DFT results

* a-InGaZnO4 at a low density of 4.75 g/cm³, In atom (neighbours O at 2.10, 2.15, 2.15, 2.18 and 2.19 Å; nearest metal Zn at 2.92 Å; 4.38 Å from the defect) at an O vacancy (charge +1; the missing O was bonded to 3 In; nearest metals In at 1.8 Å, In at 2.0 Å, In at 2.2 Å, Zn at 3.2 Å and Zn at 3.4 Å): HSE06 on r2SCAN geometries (remark: not checked against measurements; a learned potential made the glass; this method's Ga and In couplings were 30 to 70% too small in two measured radicals; the isotropic part lacks core polarization; this form is never the stable one in HSE06) A_iso(¹¹⁵In) 101 MHz, smallest-magnitude principal value of the ¹¹⁵In hyperfine tensor 100 MHz, intermediate-magnitude principal value of the ¹¹⁵In hyperfine tensor 100 MHz, largest-magnitude eigenvalue of the In-115 hyperfine matrix 102 MHz